Calculated properties

vdW-DF2 run on V3Ti2Se7Te3 (P3m1) finished: N(E) within ~0.4 eV of EF = 0.702 states/eV per atom, near-EF spin polarization = 40.14 %, largest local spin magnetic moment μ_spin = 1.236 Bohr magnetons
r2SCAN+rVV10 run on Sn4S2OSe3Te2 (Pm, no. 6), (001) biaxial strain, ε = +2.4% finished: N(E) within ~0.4 eV of EF = 0.181 states/eV per atom, elastic strain energy = 9.660 meV per atom, direction-averaged in-plane stress σip (positive for tension) = 2.552 GPa
DFT-r2SCAN run on Ta4CrW3N4 (I4mm), +1.5% biaxial strain in the (001) plane finished: N(E) within ~0.4 eV of EF = 0.302 states/eV per atom, elastic strain energy = 10.86 meV per atom, direction-averaged in-plane stress σip (positive for tension) = 9.554 GPa
DFT-r2SCAN run on BiPTe (Pnma, no. 62) finished: N(E) within ~0.4 eV of EF = 0.165 states/eV per atom, VRH shear modulus G = 17.95 GPa, Hill Young's modulus EH = 42.40 GPa, Poisson's ratio νH in the Hill approximation = 0.181, longitudinal sound velocity vl (polycrystalline) = 2.601 km/s, polycrystalline transverse sound velocity = 1.623 km/s
vdW-DF run on Ag3Ga2BiSe6 (C2/m) finished: N(E) within ~0.4 eV of EF = 0.142 states/eV per atom
DFT-r2SCAN run on NiPd4 (R-3m, no. 166), ferromagnetic configuration finished: N(E) within ~0.4 eV of EF = 1.022 states/eV per atom, near-EF spin polarization = -34.10 %, largest local spin magnetic moment μ_spin = 1.100 Bohr magnetons
DFT (LDA) run on CoIr2W (I4/mmm, no. 139), spiral magnetic structure, 90° turn angle finished: N(E) within ~0.4 eV of EF = 0.956 states/eV per atom, largest local spin magnetic moment μ_spin = 0.921 Bohr magnetons, E − E(parallel-spin start) = 7.287 meV per Co atom
DFT-PBEsol run on PbIr2 (Pnma, no. 62), lattice fixed to that of Ir2Sn finished: N(E) within ~0.4 eV of EF = 0.583 states/eV per atom, VRH shear modulus G = 79.45 GPa, Hill Young's modulus EH = 218.2 GPa, Poisson's ratio νH in the Hill approximation = 0.373, longitudinal sound velocity vl (polycrystalline) = 4.364 km/s, polycrystalline transverse sound velocity = 1.961 km/s
vdW-DF-C09 run on Ni3Pt4VSi4 (Pm, no. 6) finished: N(E) within ~0.4 eV of EF = 0.598 states/eV per atom
DFT-r2SCAN run on NiFe2Nb3 (I4/mmm, no. 139) (remark: doubtful) finished: N(E) within ~0.4 eV of EF = 0.928 states/eV per atom, near-EF spin polarization = 28.29 %, largest local spin magnetic moment μ_spin = 2.071 Bohr magnetons
DFT (LDA) run on Cu2CaO3 (Pmmn, no. 59), +1% (001) biaxial strain, out-of-plane dimension fixed finished: N(E) within ~0.4 eV of EF = 0.287 states/eV per atom
HISS run on Ru6Nb2Ta3Ti (P4mm, no. 99) finished: N(E) within ~0.4 eV of EF = 0.375 states/eV per atom
DFT-HSE06 run on Mo6MnFeAl4C4 (Cm), +2.4% uniaxial strain along [010], other dimensions held finished: N(E) within ~0.4 eV of EF = 0.348 states/eV per atom, near-EF spin polarization = -7.37 %, largest local spin magnetic moment μ_spin = 2.712 Bohr magnetons
DFT-PBEsol run on MnV15 (Cmmm, no. 65) finished: N(E) within ~0.4 eV of EF = 1.465 states/eV per atom
DFT-PBEsol run on AuY4AsSe2 (Imma, no. 74) finished: N(E) within ~0.4 eV of EF = 0.708 states/eV per atom, E − E(P2/m ordering) = 30.38 meV per atom
SG4 run on Sn8Ge3Pb5 (Pm, no. 6) finished: N(E) within ~0.4 eV of EF = 0.197 states/eV per atom
rVV10 run on C20H20F6O4PS12 (P-1, no. 2), P = 1.5 GPa finished: N(E) within ~0.4 eV of EF = 0.063 states/eV per atom
vdW-DF-cx run on Ti4PtNiAl6 (Imm2), +1% biaxial strain in the (001) plane finished: N(E) within ~0.4 eV of EF = 0.719 states/eV per atom
rev-vdW-DF2 run on Cu2YP2Te2O4 (I4/mmm, no. 139) finished: N(E) within ~0.4 eV of EF = 0.241 states/eV per atom
DFT-PBEsol run on Pt4Zr2HfGe4 (Immm, no. 71), P = 6 GPa (remark: doubtful: the average over energy may be far from the value at the Fermi level itself, and can even change the other way) finished: N(E) within ~0.4 eV of EF = 0.340 states/eV per atom
DFT-HSE06 run on Ba4TeSI2 (Imma, no. 74) finished: N(E) within ~0.4 eV of EF = 0.396 states/eV per atom
DFT-HSE06 run on Zr3HfSi8 (Pm, no. 6) finished: N(E) within ~0.4 eV of EF = 0.224 states/eV per atom
DFT-r2SCAN run on Ru6TiSi5 (Cmmm, no. 65), uniaxially strained by +1% along [010] finished: N(E) within ~0.4 eV of EF = 0.167 states/eV per atom, elastic strain energy = 1.165 meV per atom, uniaxial tensile stress (negative in compression) = 2.944 GPa
DFT-PBEsol run on RuCr2TiC2 (P63/mmc, no. 194) finished: N(E) within ~0.4 eV of EF = 0.784 states/eV per atom, VRH shear modulus G = 129.3 GPa, Hill Young's modulus EH = 336.7 GPa, second-order elastic constant C11 = 472.9 GPa, second-order elastic constant C12 = 160.3 GPa, second-order elastic constant C13 = 191.4 GPa
r2SCAN+D3(BJ) run on Ta3MoSe8 (Imm2) finished: N(E) within ~0.4 eV of EF = 0.557 states/eV per atom
DFT-PBEsol run on Sr8AuN4 (R-3m) finished: N(E) within ~0.4 eV of EF = 0.273 states/eV per atom
TASK run on SnHg3Te3S (Cm, no. 8) finished: N(E) within ~0.4 eV of EF = 0.235 states/eV per atom
TASK run on Al8RhTa2Ti (Pmm2, no. 25) finished: N(E) within ~0.4 eV of EF = 0.395 states/eV per atom
WC run on TaNbMn (Imma), spins ferromagnetic finished: N(E) within ~0.4 eV of EF = 0.959 states/eV per atom, near-EF spin polarization = 14.80 %, largest local spin magnetic moment μ_spin = 0.896 Bohr magnetons
DFT (LDA) run on SnCo2Hf (Pm-3m, no. 221) (remark: doubtful) finished: N(E) within ~0.4 eV of EF = 0.886 states/eV per atom, E − E(Fm-3m ordering) = 129.1 meV per atom
DFT-PBEsol run on Pb4Sn5Si3 (P3m1, no. 156), +3% (11-20) biaxial strain, out-of-plane dimension fixed finished: N(E) within ~0.4 eV of EF = 0.293 states/eV per atom, elastic strain energy = 17.00 meV per atom, direction-averaged in-plane stress σip (positive for tension) = 2.631 GPa
DFT-PBEsol run on Pd3Fe2 (Cmcm, no. 63), ↑↓↑↓ spin order finished: N(E) within ~0.4 eV of EF = 1.238 states/eV per atom, largest local spin magnetic moment μ_spin = 2.926 Bohr magnetons, ΔE vs. the FM-start solution = 158.7 meV per Fe atom